Simulation summary

HSE06 hybrid DFT predicts that C14H18ClNO3 (P-1) has a calculated E_g^dir of 3.57 eV and a calculated electronic band gap E_g with SOC included of 3.53 eV.